Calculated properties

1. Zr2Ta2Si3Ge (Pm): GGA-PBE mean bond length at the Zr site for 11-fold coordination 2.938 Å